Simulation summary

| Formula | Case | Method | Remark | NQCC C_Q for ¹⁷O [MHz] |
|---|---|---|---|---|
| amorphous InGaZnO₄ cooled from the melt at 3 K/ps | O atom (bonded to 1 In and 2 Ga; 2.37 Å from the defect) at an O vacancy holding one H (charge -1; as H on metal; the missing O was bonded to 2 In, 1 Ga and 1 Zn; nearest metals Zn at 1.7 Å, Ga at 1.7 Å, In at 2.0 Å, In at 2.3 Å and Zn at 3.2 Å) | HSE06 on r2SCAN geometries | such values missed their lab check; a learned potential made the glass; it may ionize in a larger cell; metals trap two of the electrons, and in HSE06 such forms are almost never as stable as charge +1 | 3.98 |